Relaxed structures from a DFT study of interstitial H at the Σ5 (310)[001] symmetric tilt grain boundary in fcc Cu; one H atom per 0.20 nm² of boundary, pulled along its normal at 0 K with the lateral lattice held, 40-site bicrystal 3.6 Å across at its narrowest with boundaries 12 Å apart

They can include metastable forms, forms that only their symmetry keeps from distorting, and reference structures, such as a clean host or a free molecule. Many lattices were held, and may come from another functional. Learned potentials proposed many of the starting structures, and made any amorphous part.

A periodic cell (40 Cu and 2 H atoms), relaxed in RPBE with the lattice held, which leaves a tensile stress of 6.8 GPa along z:
42
Lattice="3.6801 0 0 0 5.8187 0 0 0 25.384" pbc="T T T"
Cu 0.923 0.72 0.064
H 2.763 0.656 0.088
Cu 0.923 3.369 1.215
Cu 2.763 1.541 1.766
Cu 0.923 5.619 2.492
Cu 2.763 3.889 3.02
Cu 0.923 2.153 3.583
Cu 2.763 0.418 4.246
Cu 0.923 4.487 4.856
Cu 2.763 2.753 5.447
Cu 0.923 1.025 6.056
Cu 2.763 5.106 6.669
Cu 0.923 3.366 7.271
Cu 2.763 1.628 7.88
Cu 0.923 5.713 8.489
Cu 2.763 3.986 9.098
Cu 0.924 2.22 9.696
Cu 2.764 0.488 10.329
Cu 0.923 4.575 10.929
Cu 2.764 2.8 11.421
Cu 0.924 1.175 12.297
Cu 2.763 5.093 12.756
H 0.923 5.152 12.778
Cu 2.762 2.435 13.907
Cu 0.923 4.264 14.455
Cu 2.762 0.187 15.184
Cu 0.922 1.918 15.71
Cu 2.763 3.654 16.274
Cu 0.922 5.39 16.938
Cu 2.762 1.321 17.547
Cu 0.922 3.055 18.138
Cu 2.763 4.784 18.746
Cu 0.923 0.704 19.36
Cu 2.763 2.445 19.961
Cu 0.923 4.182 20.57
Cu 2.763 0.098 21.18
Cu 0.923 1.826 21.789
Cu 2.763 3.591 22.387
Cu 0.923 5.324 23.018
Cu 2.763 1.237 23.62
Cu 0.923 3.013 24.113
Cu 2.763 4.639 24.986

A periodic cell (40 Cu and 2 H atoms), relaxed in RPBE with the lattice held, which leaves a tensile stress of 9.5 GPa along z:
42
Lattice="3.6801 0 0 0 5.8187 0 0 0 26.1024" pbc="T T T"
H 2.761 0.638 0.102
Cu 0.92 0.703 0.084
Cu 0.919 3.376 1.237
Cu 2.76 1.524 1.838
Cu 0.92 5.611 2.594
Cu 2.759 3.875 3.127
Cu 0.92 2.151 3.686
Cu 2.76 0.413 4.38
Cu 0.919 4.483 5.004
Cu 2.76 2.751 5.608
Cu 0.92 1.026 6.229
Cu 2.759 5.109 6.862
Cu 0.92 3.371 7.475
Cu 2.759 1.637 8.098
Cu 0.92 5.723 8.722
Cu 2.759 3.994 9.355
Cu 0.92 2.237 9.961
Cu 2.76 0.498 10.597
Cu 0.919 4.593 11.228
Cu 2.759 2.814 11.738
Cu 0.919 1.166 12.561
Cu 2.76 5.113 13.135
H 0.921 5.182 13.155
Cu 2.76 2.437 14.289
Cu 0.92 4.29 14.887
Cu 2.76 0.2 15.647
Cu 0.919 1.939 16.176
Cu 2.76 3.662 16.737
Cu 0.92 5.4 17.432
Cu 2.76 1.331 18.054
Cu 0.92 3.062 18.658
Cu 2.76 4.788 19.281
Cu 0.92 0.706 19.914
Cu 2.76 2.443 20.527
Cu 0.92 4.177 21.148
Cu 2.76 0.093 21.775
Cu 0.92 1.819 22.406
Cu 2.76 3.577 23.01
Cu 0.92 5.317 23.649
Cu 2.76 1.222 24.278
Cu 0.92 3.001 24.789
Cu 2.76 4.649 25.614

A periodic cell (40 Cu and 2 H atoms), relaxed in RPBE with the lattice held, which leaves a tensile stress of 11.6 GPa along z:
42
Lattice="3.6801 0 0 0 5.8187 0 0 0 26.8208" pbc="T T T"
Cu 0.917 0.735 0.094
H 2.757 0.612 0.188
Cu 0.917 3.332 1.278
Cu 2.757 1.469 1.923
Cu 0.917 5.563 2.703
Cu 2.757 3.823 3.245
Cu 0.917 2.103 3.799
Cu 2.757 0.367 4.517
Cu 0.916 4.435 5.152
Cu 2.757 2.7 5.769
Cu 0.917 0.976 6.405
Cu 2.758 5.061 7.049
Cu 0.917 3.323 7.675
Cu 2.757 1.589 8.311
Cu 0.916 5.677 8.945
Cu 2.757 3.946 9.592
Cu 0.917 2.192 10.216
Cu 2.757 0.45 10.857
Cu 0.917 4.543 11.486
Cu 2.757 2.774 12.041
Cu 0.917 1.09 12.803
Cu 2.757 5.085 13.506
H 0.918 5.205 13.601
Cu 2.757 2.483 14.688
Cu 0.917 4.348 15.333
Cu 2.757 0.255 16.115
Cu 0.917 1.995 16.655
Cu 2.757 3.713 17.208
Cu 0.917 5.451 17.928
Cu 2.757 1.383 18.563
Cu 0.918 3.118 19.18
Cu 2.757 4.841 19.816
Cu 0.918 0.757 20.459
Cu 2.757 2.495 21.086
Cu 0.917 4.228 21.721
Cu 2.757 0.141 22.356
Cu 0.917 1.873 23.003
Cu 2.757 3.626 23.626
Cu 0.917 5.369 24.268
Cu 2.757 1.276 24.896
Cu 0.917 3.046 25.453
Cu 2.757 4.729 26.213

A periodic cell (40 Cu and 2 H atoms), relaxed in RPBE with the lattice held, which leaves a tensile stress of 11.9 GPa along z:
42
Lattice="3.6801 0 0 0 5.8187 0 0 0 27.18" pbc="T T T"
Cu 0.92 0.789 0.081
H 2.76 0.568 0.291
Cu 0.922 3.219 1.371
Cu 2.761 1.362 1.993
Cu 0.921 5.462 2.792
Cu 2.761 3.724 3.334
Cu 0.921 2.004 3.883
Cu 2.761 0.27 4.6
Cu 0.921 4.336 5.244
Cu 2.761 2.6 5.86
Cu 0.92 0.879 6.498
Cu 2.761 4.963 7.141
Cu 0.921 3.224 7.775
Cu 2.761 1.491 8.41
Cu 0.921 5.582 9.044
Cu 2.761 3.846 9.688
Cu 0.92 2.095 10.33
Cu 2.76 0.354 10.967
Cu 0.921 4.438 11.563
Cu 2.761 2.693 12.186
Cu 0.921 0.964 12.852
Cu 2.761 5.029 13.675
H 0.921 5.25 13.882
Cu 2.76 2.598 14.961
Cu 0.921 4.454 15.585
Cu 2.76 0.355 16.382
Cu 0.92 2.093 16.924
Cu 2.759 3.811 17.473
Cu 0.92 5.546 18.191
Cu 2.761 1.48 18.834
Cu 0.92 3.216 19.45
Cu 2.76 4.938 20.088
Cu 0.921 0.853 20.731
Cu 2.759 2.593 21.364
Cu 0.92 4.326 21.999
Cu 2.76 0.235 22.633
Cu 0.92 1.971 23.278
Cu 2.76 3.723 23.919
Cu 0.92 5.463 24.556
Cu 2.76 1.379 25.154
Cu 0.92 3.125 25.776
Cu 2.761 4.854 26.442
